Calculated properties

* Sr₂SnF₈ in C2/m: r2SCAN (remark: doubtful) hole effective mass mh* harmonically averaged over directions 2.613 m_e
* In₂CuO₄ in I4/mmm: r2SCAN minimum optical phonon frequency ω_min at the Γ point (imaginary modes negative) -222.4 1/cm
* GaB₂NSb₂ in P3m1: PET-OMAD-S (machine-learned potential) Voigt–Reuss–Hill shear modulus 61.19 GPa, E_Hill 152.7 GPa, elastic constant C11 195.6 GPa, elastic constant C12 59.73 GPa, elastic constant C13 41.49 GPa, elastic constant C33 232.8 GPa
* LuZn₂In in Fm3̄m: PET-OMat-S (machine-learned potential) Voigt–Reuss–Hill shear modulus 22.52 GPa, E_Hill 60.74 GPa, elastic constant C11 89.57 GPa, elastic constant C12 55.40 GPa, elastic constant C44 27.09 GPa, VRH Poisson's ratio 0.348
* MgTe in R3m: LDA energy relative to zinc blende -0.39 meV/atom
* BaMoS₄ in I4₁/a: SCAN computed Eg^dir 1.370 eV
* Ta2W2Mo in I4mm: PET-OMAD-S (machine-learned potential) mean atomic volume 16.3 Å³/atom
* SrZrO3 in C2/m: HSE06 computed bandgap 5.30 eV
* TaPt2 in I4/mmm: GAM minimum optical phonon frequency ω_min at the Γ point (imaginary modes negative) 135.0 1/cm
* Sn₃Ge₃SeS₃Te₂ in Cm: PET-OMAD-S (machine-learned potential) bulk modulus K 38 GPa
* VRh3 in Pm-3m, +0.75% uniaxial strain along [111]: MACE-MPA-0 (machine-learned potential) energy relative to the unstrained structure 1.042 meV/atom, uniaxial tensile stress (negative in compression) 3.180 GPa
* CsTlZrBr₆ in R3: r2SCAN+rVV10 (remark: doubtful: the cell and its end members may not have kept one structure) ΔE_mix vs. R3̄ Tl₂ZrBr₆ and R3̄ Cs₂ZrBr₆ 7.992 meV/atom
* La₃YO in Pm3̄m: PBEsol average DOS within approximately ±0.2 eV of the Fermi level 0.840 states/eV per atom, Voigt–Reuss–Hill shear modulus 32.90 GPa, E_Hill 82.96 GPa, elastic constant C11 92.16 GPa, elastic constant C12 40.68 GPa, elastic constant C44 38.76 GPa
* Ga₂SbN₂As in P3m1, lattice parameters set to Ga₂AlN₂As values: PBEsol (remark: doubtful) intraband plasma frequency ωp (isotropic average) 4.064 eV, bare in-plane plasma frequency ωp,ab 4.512 eV, ρλ along the c-axis 27.00 10⁻¹⁶ Ω m²
* Sc2MoC2 in C2/c: HSE06 computed bandgap 0.00 eV
* Ta₂MoVS₈ in Pmm2: rVV10 average DOS within approximately ±0.4 eV of the Fermi level 0.450 states/eV per atom, spin polarization near EF -11.51 %, Voigt–Reuss–Hill shear modulus 27.82 GPa, E_Hill 70.97 GPa, maximum local spin moment 1.094 μB, VRH Poisson's ratio 0.275